Calculated properties

## 4H-SiC, gold incorporated on the silicon sublattice, hexagonal Si site, spin moment 3 μB in charge state 0 and 2 μB in charge state -1
HISS results
remark: from an extrapolated curve; such barriers missed their lab check, and real ones can be far lower
classical capture barrier from the configuration-coordinate curves (electron capture at charge 0): 2.04 eV

## monoclinic HfO2 (P21/c), Re on Hf's site, net spin 2 μB at charge -1 and 3 μB at charge -2
DFT (r2SCAN) results
remark: a lower electronic state was found; one charge is never the lowest (negative U); the spin is unsure; one vibration describes it poorly; the host also self-traps holes; from an extrapolated curve; such barriers missed their lab check, and real ones can be far lower
classical capture barrier from the configuration-coordinate curves (hole capture at charge -2): 1.83 eV
Marcus capture barrier (hole capture at charge -2): 0.41 eV

## beta-Si3N4 (P6_3/m, no. 176), gold incorporated on the silicon sublattice, total magnetic moment 1 μB for q = -2 and 0 μB for q = -3
DFT (r2SCAN) results
remark: from an extrapolated curve; such barriers missed their lab check, and real ones can be far lower
classical capture barrier from the configuration-coordinate curves (hole capture at charge -3): 1.85 eV

## beta-Ga2O3 (C2/m), Mn on Ga's site, on the Ga site with 6 O neighbours at a mean 2.00 Å, net spin 4 μB at charge 0 and 5 μB at charge -1
DFT (r2SCAN) results
remark: from an extrapolated curve; such barriers missed their lab check, and real ones can be far lower
classical capture barrier from the configuration-coordinate curves (electron capture at charge 0): 0.23 eV
Marcus capture barrier (electron capture at charge 0): 0.22 eV